Computed values

mullite-type YMn2O5 (temperature: 100) was studied in Boltzmann equation in r2SCAN+U, where its mean width of the phonons, as a share of their frequency, at 100 K by the Boltzmann equation in r2SCAN+U equals 0.20 % and its share of the lattice thermal conductivity that is tunnelling between modes at 100 K by the Boltzmann equation in r2SCAN+U equals 0.20 %.

Within Boltzmann equation in r2SCAN+U, BaCu(AsO$_4$)F (P2$_1$2$_1$2$_1$, orthorhombic) (temperature: 100) is found to have a mean width of the phonons, as a share of their frequency, at 100 K by the Boltzmann equation in r2SCAN+U of 1.10 % and a share of the lattice thermal conductivity that is tunnelling between modes at 100 K by the Boltzmann equation in r2SCAN+U of 3.82 %.